DFT results

According to GGA-PBEsol, ordered NbAs0.25P0.75 (C2) (remark: doubtful) has a density of states N(E) averaged over approximately E_F ± 0.2 eV of 0.126 states/eV per atom.
At the LAK level, Co2PdNi (P-6m2) shows a density of states N(E) averaged over approximately E_F ± 0.2 eV of 0.958 states/eV per atom, a ⟨v_F⟩ of 3.379 10⁵ m/s, a degree of spin polarisation around E_F of -73.98 % and a largest atomic spin magnetic moment of 2.067 Bohr magnetons.
According to LDA+SOC, RuSi2 (Fm-3m) (cell parameters taken from CoSi2) has a density of states N(E) averaged over approximately E_F ± 0.2 eV of 0.581 states/eV per atom and a ⟨v_F⟩ of 6.487 10⁵ m/s.
According to DFT-LDA, Cu2NI (I-4m2) has a density of states N(E) averaged over approximately E_F ± 0.2 eV of 0.658 states/eV per atom and a ⟨v_F⟩ of 3.542 10⁵ m/s.
According to RPBE, orthorhombic platinum monosilicide (Pnma) (-4.5% biaxial strain parallel to (001)) has a density of states N(E) averaged over approximately E_F ± 0.2 eV of 0.275 states/eV per atom.
According to SCAN, Pb2RuNbO6 (P4/mmm) (P = 1.5 GPa) has a density of states N(E) averaged over approximately E_F ± 0.2 eV of 0.166 states/eV per atom, a degree of spin polarisation around E_F of -93.31 % and a largest atomic spin magnetic moment of 0.773 Bohr magnetons.
At the r2SCAN meta-GGA level, D022 TaAl3 (I4/mmm) (+2% uniaxial strain along [001]) shows a density of states N(E) averaged over approximately E_F ± 0.2 eV of 0.145 states/eV per atom.
According to RPBE, YPt2Ga2 (I4/mmm) (-4.5% biaxial (110) strain at constant perpendicular cell length) has a density of states N(E) averaged over approximately E_F ± 0.2 eV of 0.488 states/eV per atom.
At the SCAN level, Ga2AsBi (P-4m2) shows a density of states N(E) averaged over approximately E_F ± 0.2 eV of 0.397 states/eV per atom and a ⟨v_F⟩ of 10.25 10⁵ m/s.
At the r2SCAN meta-GGA level, W7Co (Cmmm) shows a density of states N(E) averaged over approximately E_F ± 0.2 eV of 0.493 states/eV per atom, a degree of spin polarisation around E_F of 15.12 % and a largest atomic spin magnetic moment of 1.847 Bohr magnetons.
According to GGA-PBEsol, Ba3Al2Si2 (Immm) (+2% biaxial strain parallel to (010)) has a density of states N(E) averaged over approximately E_F ± 0.2 eV of 0.505 states/eV per atom, a strain energy per atom of 5.595 meV atom⁻¹ and a mean in-plane normal stress in the tension-positive convention of 1.540 GPa.
According to r2SCAN meta-GGA, Ag2CuAl2 (Immm) (+1% biaxial (001) strain at constant perpendicular cell length) has a density of states N(E) averaged over approximately E_F ± 0.2 eV of 0.289 states/eV per atom.
According to GGA-PBE, LaZnSbS (P4/nmm) has a density of states N(E) averaged over approximately E_F ± 0.2 eV of 0.127 states/eV per atom, a Voigt–Reuss–Hill shear modulus of 12.03 GPa, a VRH-averaged elastic modulus E of 32.58 GPa, a C11 of 62.23 GPa, a C12 of 41.02 GPa and a C13 of 29.89 GPa.
At the r2SCAN meta-GGA level, TaVW2 (P2/m) shows a density of states N(E) averaged over approximately E_F ± 0.2 eV of 0.817 states/eV per atom.
According to DFT-LDA, NiSi (Pmmn) (+1.2% biaxial strain in the (010) plane) has a density of states N(E) averaged over approximately E_F ± 0.2 eV of 0.279 states/eV per atom, a ⟨v_F⟩ of 5.896 10⁵ m/s, a strain energy per atom of 2.591 meV atom⁻¹ and a mean in-plane normal stress in the tension-positive convention of 2.800 GPa.
At the GGA-PBEsol level, In4CN3 (Pm-3m) shows a density of states N(E) averaged over approximately E_F ± 0.2 eV of 0.328 states/eV per atom, a Voigt–Reuss–Hill shear modulus of 93.24 GPa, a VRH-averaged elastic modulus E of 236.0 GPa, a C11 of 277.3 GPa, a C12 of 113.2 GPa and a C44 of 101.6 GPa.
According to GGA-PBEsol, FeCoNi6 (P4/mmm) has a density of states N(E) averaged over approximately E_F ± 0.2 eV of 1.286 states/eV per atom, a degree of spin polarisation around E_F of -75.89 % and a largest atomic spin magnetic moment of 2.798 Bohr magnetons.
According to GGA-PBE, Sc2CuSnN4 (P-6m2) has a density of states N(E) averaged over approximately E_F ± 0.2 eV of 0.436 states/eV per atom.
At the GGA-PBEsol level, Ba2CdGeO5 (Pmm2) (P = 12 GPa) shows a density of states N(E) averaged over approximately E_F ± 0.2 eV of 0.156 states/eV per atom.
At the GFN1-xTB (tight binding) level, Si5C2Ge3 (I-4m2) (+2% biaxial strain in the (001) plane) shows a density of states N(E) averaged over approximately E_F ± 0.2 eV of 0.051 states/eV per atom, a strain energy per atom of 7.394 meV atom⁻¹ and a mean in-plane normal stress in the tension-positive convention of 3.460 GPa.
At the r2SCAN meta-GGA level, W2CoSi (F-43m) shows a density of states N(E) averaged over approximately E_F ± 0.2 eV of 0.390 states/eV per atom, a ⟨v_F⟩ of 4.373 10⁵ m/s, a degree of spin polarisation around E_F of 64.57 % and a largest atomic spin magnetic moment of 1.199 Bohr magnetons.
According to GGA-PBEsol, LaPd5 (P6/mmm) has a density of states N(E) averaged over approximately E_F ± 0.2 eV of 0.823 states/eV per atom.
At the DFT-LDA level, TaMoS4 (P-6m2) shows a density of states N(E) averaged over approximately E_F ± 0.2 eV of 0.392 states/eV per atom, a Voigt–Reuss–Hill shear modulus of 42.01 GPa, a VRH-averaged elastic modulus E of 104.5 GPa, a C11 of 228.0 GPa, a C12 of 68.17 GPa and a C13 of 11.90 GPa.
At the GGA-PBE level, AuZnP3 (C2/m) (-1.5% [100] uniaxial strain) shows a density of states N(E) averaged over approximately E_F ± 0.2 eV of 0.242 states/eV per atom.